At the r2SCAN-D4//PBE0-D3(BJ) level, gaseous YI shows a S–T gap (positive when the singlet is lower) of 18.8 kJ/mol. According to HSE06, the (Ga_Si + N_O) complex in low quartz (silica) (charge -1, spin 1/2, about C1 symmetry, nucleus: O with 2 Si at 1.60 to 1.62 Å, 2.68 Å from the atom with the most spin) has a smallest-magnitude principal value of the ¹⁷O hyperfine tensor of -2.81 MHz, a ¹⁷O principal hyperfine coupling constant (middle by magnitude) of -3.30 MHz, a principal component of A(¹⁷O) with the largest absolute value of -7.05 MHz and an A_iso^core(¹⁷O) of 0.70 MHz. At the r2SCAN-D4//ωB97X-D3(BJ) level, gaseous Zr(NEt2)⁻ (triplet, anion of: (diethylamido)zirconium) (remark: the singlet is spin-contaminated, so the true gap is probably about twice this) shows an electronic energy of the singlet state with respect to the triplet state of 0.21 eV. According to transition-state theory on rev-vdW-DF2//r2SCAN+rVV10, the reaction AlMe3 → C3H8Al* + H* (by C-H scission; AlMe3 = trimethylaluminium) on Cu2O(100) slab with 5.6 bridge-bonded OH per nm² (native Cu oxide model) (1.43 nm² supercell, gas pressure 10 Pa) (remark: this method missed its lab check on sticking probabilities; a by-product's leaving isn't counted; a lower path may exist; the product can fall back, so it assumes a further step that takes 1 s; with estimated vibrations) has a log10 of the net rate per site in s⁻¹ at 150 °C, ignoring competing reactions of -5.6, a log10 of the net rate per site in s⁻¹ at 250 °C, ignoring competing reactions of -7.2, a log10 of the net rate per site in s⁻¹ at 350 °C, ignoring competing reactions of -8.3 and a log10 of the net rate per site in s⁻¹ at 450 °C, ignoring competing reactions of -9.1. At the r2SCAN ΔSCF on r2SCAN+rVV10 geometries level, a surface Ta atom (bonded to H and 5 N, and to Si of the adsorbate; 0.6 Å below the adsorbate-free surface's top heavy atom; one of 2 alike) beside reacted Si2H6 (split into 2 × SiH3 (on Ta)) on clean cubic TaN(100) in a distorted geometry (adsorbed at an areal density of 0.65/nm²) (remark: its lab check passed, but had no case like this; the thin slab distorts; the surface is metastable, as it has a lower form; the slab is probably too thin, so it may be 0.4 eV off; other products may be lower) shows a tantalum 4f7/2 core-electron binding energy shift (ΔCEBE) from the same level in the substrate of -0.24 eV, an initial-state contribution to the Ta 4f7/2 core-level shift relative to the substrate peak of -0.35 eV and a final-state relaxation term in BE(Ta 4f7/2) − BE(substrate Ta 4f7/2) of 0.11 eV. At the PBEsol level, rutile TiO2 with 1 Ti replaced by Zr in a supercell of 8 formula units ((110) film at +2% biaxial strain, space group Cm, the ideal rutile cell's axes a ≤ b, single domain at 0 K and fixed strain) (remark: the same calculation in r2SCAN+rVV10 missed its lab check; functionals disagree on how polar it is; for one orientation of the dopants; the cell is polar, so this may be a frozen ferroelectric's response; undoped rutile TiO2 comes out much too soft) shows a mean static relative permittivity of 159, a static k value in the film thickness direction of 99.9, a zero-frequency relative permittivity along a of 99.0, a total (electronic + ionic) dielectric constant along b of 99.0 and a static dielectric constant along c of 279. According to CCSD(T)//ωB97X-D3(BJ), the reaction FSO3H(g) + e⁻ → HOSFO(g) + O⁻(g) (parent molecule: fluorosulfonic acid) (remark: not checked against measurements) has a minimum energy thermochemically required for the reaction at 0 K of 2.93 eV. According to harmonic transition-state theory on optB88-vdW//rev-vdW-DF2, SiBrCl(ads) → SiCl(ads) + Br(ads) on Si-terminated NbSi2(10-12) (remark: the same calculation in rev-vdW-DF2 missed its lab check on barriers; the saddle has no imaginary mode on a rigid slab; the surface itself rearranges) has a log10 k_f(200 °C) in s⁻¹ of 11.3, a log10 k_f(300 °C) in s⁻¹ of 11.4, a log10 k_f(400 °C) in s⁻¹ of 11.6 and a 300 °C reverse rate constant per site at unit coverages, log10(k/s⁻¹) of 3.9. According to harmonic transition-state theory on r2SCAN+rVV10//rev-vdW-DF2, HF* dissociation into F* and H* on the Si-terminated (10-11) surface of hexagonal MoSi2 (remark: the same calculation in rev-vdW-DF2 missed its lab check on barriers) has a log10 k_f(200 °C) in s⁻¹ of 9.0, a log10 k_f(300 °C) in s⁻¹ of 9.4, a log10 k_f(400 °C) in s⁻¹ of 9.7, a 300 °C reverse rate constant per site at unit coverages, log10(k/s⁻¹) of -3.8 and a log10 of the reactive sticking coefficient at 300 °C of -2.3. According to rev-vdW-DF2, H2 adsorbed on the Ru (10-15) facet (remark: this method missed its lab check on binding energies) has a harmonic-oscillator adsorption free energy at 10 Pa, 200 °C of 0.30 eV, a harmonic-oscillator adsorption free energy at 10 Pa, 300 °C of 0.48 eV and a harmonic-oscillator adsorption free energy at 10 Pa, 400 °C of 0.67 eV. At the r2SCAN+rVV10 level, LaScO3 crystallized in a perovskite lattice ((001) film, +2% epitaxial strain, P21/m structure, pseudocubic cell with a ≤ b) (remark: not checked against measurements) shows an a of 4.122 Å, a cell parameter along the b axis of 4.122 Å, a c of 3.985 Å, a V_f.u. of 67.70 Å³, a mean angle subtended at a shared anion by adjacent octahedral cations of 148.3 ° and a maximum deviation of the cell angles from 90° of 1.3 °. According to BEEF-vdW on rescaled rev-vdW-DF2 geometries, substitutional Ge at the Al site 4.1 Å below the Al/Co-terminated CoAl(110) surface (remark: the same calculation in rev-vdW-DF2 missed its lab check on pure metals) has a formation energy of substitutional Ge on the Al site (referenced to the elemental solids) of 0.92 eV. According to transition-state theory on HSE06-D3(BJ)//r2SCAN+rVV10, the reaction SH* → S* + H* (decomposition of an adsorbed fragment; the group's H moves to a surface Si atom that is two bonds from its site, and its S atom bonds to a surface Si atom that is two bonds from its site) at the two atoms of one dimer (Si-SH and Si-H) on Si(001) 2×1 surface without co-adsorbates (periodic surface cell, 2.36 nm²) (remark: r2SCAN+rVV10 missed its lab check on barriers; a spin crossing wasn't calculated; its electronic state is in doubt) has a log10 of the rate constant in s⁻¹ from the start of the path at 400 °C of 6.2, a log10 of the rate constant in s⁻¹ from the start of the path at 600 °C of 7.6, a log10 of the rate constant in s⁻¹ from the start of the path at 800 °C of 8.5 and a log10 of the rate constant in s⁻¹ from the start of the path at 1000 °C of 9.1. According to harmonic transition-state theory on optB88-vdW//rev-vdW-DF2, the reaction IrF6* + AlCl3* → IrF5* + AlCl3F* on Al/Ir-terminated IrAl(110) (remark: the same calculation in rev-vdW-DF2 missed its lab check on barriers; the surface itself rearranges; only an estimate, as no saddle converged) has a log10(k_f/s⁻¹) at 200 °C, per site at unit coverages of 4.5, a log10(k_f/s⁻¹) at 300 °C, per site at unit coverages of 5.8 and a log10(k_f/s⁻¹) at 400 °C, per site at unit coverages of 6.7. According to RPBE//rev-vdW-DF2, c-[CH2CH2CH2CH2CH2] adsorbed on TaSi2(10-12) with Si termination (remark: the same calculation in rev-vdW-DF2 missed its lab check) has an adsorption energy E_ads (negative = bound) of 0.22 eV and a formation energy with CH4(g) and H2(g) as reference states of 4.33 eV. According to r²SCAN, an O atom (bonded to 1 In, 1 Ga and 1 Zn; 3.85 Å from the defect) at interstitial H (charge -1; as H on metal; nearest metals Zn at 1.8 Å, Zn at 2.0 Å, Ga at 2.0 Å, Ga at 2.8 Å and Zn at 3.1 Å) in amorphous phase of InGaZnO4 (3 K/ps quench) (remark: not checked against measurements; a learned potential made the glass; usually not the lowest form at this charge; without the cell's charged background, about 0.2 eV higher per unit of positive charge; with the core hole its sign may differ) has an initial-state ΔBE(O 1s) vs. the O mean in the defect-free film of -0.66 eV and an initial-state O 1s core-level binding energy shift relative to the same atom in the defect-free structure of -0.22 eV.